Simulation summary

With rVV10, we obtain for monoclinic PdSnTe3S (Cm) an average Sn-site bond length (6 nearest neighbors) of 3.037 Å. With r2SCAN+rVV10, we obtain for monoclinic Fe2SnI6 (C2/m) an average Sn-site bond length (6 nearest neighbors) of 3.136 Å. Calculations on Cs2SnF6 (P-3m1) with r2SCAN (remark: doubtful: two programs disagree under PBEsol) yield an average Sn-site bond length (6 nearest neighbors) of 1.979 Å. With HSE06, we obtain for monoclinic Nb2SnSrO8 (C2/m) an average Sn-site bond length (6 nearest neighbors) of 2.051 Å. With r2SCAN+rVV10, we obtain for monoclinic SnTiS3Se (Cm) an average Sn-site bond length (6 nearest neighbors) of 2.582 Å. Calculations on monoclinic TaSn2Se4Te2 (C2/m) with rVV10 yield an average Sn-site bond length (6 nearest neighbors) of 2.928 Å. With HSE06, we obtain for monoclinic Sn2HfGeO8 (P2/m) an average Sn-site bond length (6 nearest neighbors) of 2.055 Å.